Simulation summary

HSE06 on r2SCAN geometries gives a Ga atom (bonded to 4 O; 3.85 Å from the defect) at interstitial H (charge +1; as a hydroxyl; nearest metals Ga at 2.5 Å, In at 2.7 Å, In at 3.0 Å, In at 3.3 Å and Zn at 3.5 Å) in In-Ga-Zn oxide (amorphous, 2:1:1 metal atomic ratio) (remark: such values missed their lab check; a learned potential made the glass) a ⁷¹Ga QCC (C_Q) of 21.0 MHz.